## EuIr<sub>2</sub>Ge<sub>2</sub> (I4/mmm)
r²SCAN results
D(E<sub>F</sub>) with spin-orbit interaction: 0.59 per eV per atom

## C<sub>9</sub>H<sub>10</sub>AgClN<sub>6</sub>O<sub>4</sub> (P-1)
r²SCAN+rVV10 results
principal component of the electric field gradient at the silver site: -14.4 ×10²¹ V/m²
electric field gradient asymmetry η at the silver nucleus: 0.05
principal component of the electric field gradient at the chlorine site: -0.156 ×10²¹ V/m²
electric field gradient asymmetry η at the chlorine nucleus: 0.91
unsigned quadrupole coupling constant (QCC) of Cl: 0.308 MHz
highest nuclear quadrupole resonance frequency of chlorine: 0.174 MHz

## ScH<sub>2</sub>Cl (R-3m)
r²SCAN+rVV10 shifted to the HSE06 gap results
ordinary index n<sub>o</sub> at 589 nm (E ⊥ c): 2.26
n (E ∥ c, λ = 589 nm): 2.37

## Ba<sub>2</sub>Ga<sub>5</sub>Sn<sub>3</sub> (C2/c)
r²SCAN results
V/N: 26 Å3/atom

## Ag<sub>4</sub>InBi (F-43m)
r²SCAN results
imaginary part of the interband dielectric function at 0.5 eV: 108
imaginary part of the interband dielectric function at 0.75 eV: 73
imaginary part of the interband dielectric function at 1 eV: 36
imaginary part of the interband dielectric function at 1.25 eV: 23
imaginary part of the interband dielectric function at 1.5 eV: 18
imaginary part of the interband dielectric function at 2 eV: 22

## NaBa<sub>4</sub>Sb<sub>3</sub>O (I4/mcm)
r²SCAN+rVV10 results
principal component of the electric field gradient at the sodium site: 1.00 ×10²¹ V/m²
electric field gradient asymmetry η at the sodium nucleus: 0.00
unsigned quadrupole coupling constant (QCC) of Na: 2.52 MHz
highest nuclear quadrupole resonance frequency of sodium: 1.26 MHz
principal component of the electric field gradient at the barium site: 8.69 ×10²¹ V/m²
electric field gradient asymmetry η at the barium nucleus: 0.98

## CaMnTi<sub>8</sub>(PO<sub>4</sub>)<sub>12</sub> (R-3)
r²SCAN+U results
electron density-of-states effective mass: 18 m_e
electron effective density of states (Nc) at 300 K: 1.9e+21 per cm³
gap to the next-higher conduction band in the same spin channel: 0.00 eV
energy distance to the bottom of the conduction band of opposite spin: 0.02 eV
m<sub>dh</sub>*: 10 m_e
effective density of states at the valence band edge at 300 K: 8.5e+20 per cm³

## Pb<sub>2</sub>AcPaS<sub>6</sub> (R3)
r²SCAN+rVV10 results
electron density-of-states effective mass: 28 m_e
electron effective density of states (Nc) at 300 K: 3.7e+21 per cm³
E<sub>CB2</sub> − E<sub>CB1</sub>: 0.13 eV
effective mass of holes: 1.6 m_e
m<sub>dh</sub>*: 1.5 m_e
effective density of states at the valence band edge at 300 K: 4.8e+19 per cm³

## Ca<sub>2</sub>MnSnCl<sub>8</sub> (P2/m)
r²SCAN+U+rVV10 results
mean Mn spin magnetic moment including the spin polarization it induces: 5 Bohr magnetons

## SrCa<sub>2</sub>MgRh (P4/mmm)
r²SCAN results
fraction of daylight transmitted by a 10-nm-thick film: 43 %
hyperbolic window width: 0.00 eV
⟨ε<sub>2</sub>^inter⟩ (800–2500 nm): 23

## Sc7As3 (P63mc)
r²SCAN results
Sc 3d PDOS at E<sub>F</sub> (states/eV/Sc atom): 0.59
As 4s PDOS at E<sub>F</sub> (states/eV/As atom): 0.003
As 4p PDOS at E<sub>F</sub> (states/eV/As atom): 0.032

## ScTaCo<sub>4</sub> (F-43m)
r²SCAN results
volume-normalized absorption cross section of a small nanosphere in water (400–700 nm): 11 μm²/μm³
volume-normalized absorption cross section of a small nanosphere in water (700–1350 nm): 3.5 μm²/μm³

## Zr<sub>2</sub>Ni<sub>2</sub>Zn (Immm)
r²SCAN results
V/N: 16 Å3/atom

## RbPuF5 (C2/c)
r²SCAN results
E above hull: 97 meV per atom
E<sub>coh</sub>: 4.81 eV per atom
calculated density: 4.19 g/cm³
formation enthalpy with spin-orbit coupling: -3.628 eV per atom

## Sc<sub>3</sub>Ru<sub>2</sub>PdIn<sub>3</sub> (P-62m)
r²SCAN results
DOS at E<sub>F</sub>: 0.84 per eV per atom

## MgPd<sub>9</sub>Al<sub>2</sub> (P4/mmm)
r²SCAN results
plasma frequency: 4.81 eV
root-mean-square Fermi velocity: 3.99 ×10⁵ m/s
bulk resistivity × electron mean free path: 10.0 ×10⁻¹⁶ Ω m²
lowest plasma frequency ω<sub>p</sub>: 4.45 eV
highest plasma frequency ω<sub>p</sub> in any direction: 4.98 eV
ρ<sub>0λ</sub> along the best axis: 9.64 ×10⁻¹⁶ Ω m²